Calculated properties

freestanding HfO2 membrane with (111) faces and 5 cation layers, derived from the polar oIII polymorph (Pca2_1), polar axis c, with 3 NH3 taken up on each face per 45 Å² cell
functional: one-shot HSE06 on r2SCAN+rVV10 orbitals and geometries
remark: not checked against measurements
parent-crystal ΔE vs. bulk monoclinic (P21/c): 71.9 meV per cation